Simulation summary

compound & space group & functional & remark & calculated band-gap energy [eV] \\
\hline
Fe2PoCl8 & C2/m, no. 12 & hybrid DFT (HSE06) & - & 2.40 \\
Y4CAsSe2 & P2/m, no. 10 & DFT (r2SCAN) & - & 0.00 \\
C10H12BrNO4 & P-1, no. 2 & hybrid DFT (HSE06) & - & 4.10 \\
orthorhombic In2Mo3O12 & - & hybrid DFT (HSE06) & - & 5.50 \\
SrMgAgAu2 & I-4m2 & DFT (r2SCAN) & - & 0.00 \\
Tl3NdSb2Se6 & C2/m, no. 12 & hybrid DFT (HSE06) & 4f levels left out & 1.14 \\
MgV4O8F4 & P1, no. 1 & hybrid DFT (HSE06) & - & 2.43 \\
RbLuBeS3 & Cmcm, no. 63 & DFT (r2SCAN) & - & 3.02 \\
IrTe8I5 & P-1, no. 2 & hybrid DFT (HSE06) & - & 1.36 \\
NbV2O6 & P1, no. 1 & GW (G₀W₀@r2SCAN) & - & 1.29 \\
Cu5Mn2O10 & P-1, no. 2 & hybrid DFT (HSE06) & - & 2.79 \\
C3H6ClN3 & P21/c & hybrid DFT (HSE06) & - & 5.78 \\